compound  system  functional  remark  ET,vert(-1→-2) − EV(Si₀.₅Ge₀.₅) [eV]  reorganisation energy released in charge state -2 after vertical charge transition from -1 [eV]  configuration-coordinate difference ΔQ between the -1 and -2 charge states [amu^½ Å]
interstitial O near the interface of SiO2 on Si0.5Ge0.5(001) strained to Si  1.7 Å into the Si0.5Ge0.5 from interface 1, bonded to 2 Si at charge 0, bonded to 3 Si at charge -2  HSE06  one site in one model; a metastable level; its depth differs with its charge; this method missed its lab check; includes rebonding  0.95  0.44  5.1